Computed values

At the MACE-MPA-0 (machine-learned potential) level, a neutral Mg vacancy defect (site 3 of 3) in Mg3InAlO6 [R3m, #160] (supercell size: 33 atoms, reference: pure elements) shows a ΔEf of 6.42 eV.
According to DFT (PBEsol), a neutral Ba vacancy defect in BaMgAg [I4/mmm, #139] (supercell size: 30 atoms, reference: pure elements) has a ΔEf of 1.65 eV.
According to SevenNet-0 (machine-learned potential), a neutral Y vacancy defect in YRhBi2 [P4/nmm, #129] (supercell size: 32 atoms, reference: pure elements) has a ΔEf of 2.72 eV.
According to MACE-MPA-0 (machine-learned potential), a neutral Si-on-Ge antisite (site 1 of 2) in GeSi7 [R3m] (48-atom cell, Ge-rich) has a ΔEf of -0.04 eV.
According to PET-OMat-S (machine-learned potential), a neutral Zr antisite on the Hf site in HfZrInAl [P4mm, #99] (supercell size: 32 atoms, reference: pure elements) has a ΔEf of -0.25 eV.
At the r²SCAN+D3(BJ) level, a neutral Sb antisite on the As site (site 2 of 3) in Al6As5Sb [Pmm2, #25] (supercell size: 72 atoms, reference: pure elements) shows a ΔEf of 0.97 eV.
At the r2SCAN meta-GGA level, a neutral Sc vacancy (site 2 of 3) in Sc5Pd4Au [P4/mmm] (40-atom cell, from the pure elements) (remark: doubtful) shows a ΔEf of 2.44 eV.
According to r²SCAN+D4, a neutral Se vacancy defect in ordered GaTe0.5Se0.5 [P-6m2, #187] (supercell size: 32 atoms, reference: pure elements) (remark: doubtful: it includes the strain energy of another functional's geometry) has a ΔEf of 3.34 eV.
At the HSE06 hybrid DFT level, a neutral Ir antisite on the Sc site in Sc2IrCrO8 [Cmmm, #65] (supercell size: 24 atoms, reference: pure elements) (remark: doubtful: it includes the strain energy of another functional's geometry) shows a ΔEf of 5.68 eV.
At the DFT (PBEsol) level, a neutral Hf vacancy defect (site 2 of 2) in CaHf3Pd12 [P4/mmm, #123] (supercell size: 32 atoms, reference: pure elements) shows a ΔEf of 5.61 eV.
According to r2SCAN meta-GGA, a neutral F vacancy defect in NbGaF6 [P312, #149] (supercell size: 24 atoms, reference: pure elements) (remark: doubtful: it includes the strain energy of another functional's geometry) has a ΔEf of 4.70 eV.
According to r²SCAN+SOC, a neutral Ir vacancy defect in Ir2RhAl3 [P4/mmm, #123] (supercell size: 24 atoms, reference: pure elements) has a ΔEf of 1.86 eV.
At the r2SCAN meta-GGA level, a neutral Se vacancy defect (6-fold site) in BaCaZnSe3 [Cmcm, #63] (supercell size: 36 atoms, reference: pure elements) shows a ΔEf of 3.97 eV.
At the DFT-LDA level, a neutral Sc antisite on the Ni site in ScCo2NiC [P4/mmm, #123] (supercell size: 30 atoms, reference: pure elements) (remark: doubtful: it includes the strain energy of another functional's geometry) shows a ΔEf of -0.05 eV.
At the MACE-MPA-0+D3(BJ) (machine-learned potential) level, a neutral P antisite on the Ga site (site 4 of 4) in In2Ga6P7As [Cm, #8] (supercell size: 32 atoms, reference: pure elements) shows a ΔEf of 2.22 eV.
According to DFT (PBEsol), a neutral Te vacancy (next to 1 Ga and 5 In) in In5Ga3Te8 [I4/mmm] (32-atom cell, from the pure elements) has a ΔEf of 1.58 eV.